Calculated properties

r2SCAN predicts that ordered Ga<sub>0.5</sub>Al<sub>0.5</sub>As<sub>0.5</sub>Sb<sub>0.5</sub> (#156) (same cell size and shape as GaAlPSb) has a shear modulus (Hill average) of 37.28 GPa, a Young's modulus (Hill average) of 96.23 GPa, an elastic constant C11 of 127.6 GPa, an elastic constant C12 of 53.67 GPa, an elastic constant C13 of 41.20 GPa and an elastic constant C33 of 163.7 GPa.
PET-OMat-S (machine-learned potential) predicts that TlY<sub>3</sub> (#221) has a volume of 29 Å³/atom.
rVV10 gives Mo<sub>2</sub>WS<sub>2</sub>Se<sub>2</sub>Te<sub>2</sub> (#156) (-3% (0001) biaxial strain) a volume of 22 Å³/atom.
LDA gives LiYO<sub>2</sub> (#194) an elastic constant C44 of -2.69 GPa.
PBEsol gives Nb<sub>2</sub>HfTi<sub>3</sub>GeSi<sub>2</sub> (#38) a formation energy of -0.7 eV/atom.
OFR2 predicts that W<sub>2</sub>Zr<sub>3</sub> (#139) (+1.6% [001] uniaxial strain) has a density of states within about 0.2 eV of the Fermi level of 1.481 states/eV per atom, an energy relative to the unstrained cell of 1.108 meV/atom and a uniaxial stress, positive in tension of 1.437 GPa.
r2SCAN gives silver thioarsenate (Ag<sub>3</sub>AsS<sub>4</sub>) (#31) a mean electron effective mass of 0.17 m_e.
r2SCAN gives Sn<sub>6</sub>Cu<sub>4</sub>AuCo (#164) (under 20 GPa pressure) a density of states within about 0.4 eV of the Fermi level of 0.324 states/eV per atom.
HSE06 predicts that A15 RhCr<sub>3</sub> (#223) ([110]–[001] shear strain: +4.5%) has a density of states within about 0.2 eV of the Fermi level of 0.838 states/eV per atom, an energy relative to the unstrained cell of 4.060 meV/atom and a shear stress of 2.410 GPa.
SCAN+rVV10 gives XeC<sub>2</sub>O<sub>4</sub>F<sub>2</sub> (#12) (remark: doubtful) a hole mass (harmonic mean over directions) of 3.735 m_e.
PET-OMat-S (machine-learned potential) predicts that AuNi<sub>5</sub> (#123) has a bulk modulus of 187 GPa.
SevenNet-l3i5 (machine-learned potential) predicts that In3SbAs2 (Imm2) has a volume of 32 Å³/atom.
LDA predicts that Cu<sub>2</sub>MnMgN (#123) has a net magnetic moment of 0.0 μB/atom.
r2SCAN gives PtIrGe<sub>2</sub>Si<sub>2</sub> (#166) a volume of 17 Å³/atom.
r2SCAN predicts that PbHg3S4 (P-43m) has a volume of 28 Å³/atom.
LDA predicts that AlTi<sub>5</sub> (#65) (+1.6% (001) biaxial strain) (remark: doubtful: the average over energy may be far from the value at the Fermi level itself, and can even change the other way) has a density of states within about 0.2 eV of the Fermi level of 1.343 states/eV per atom.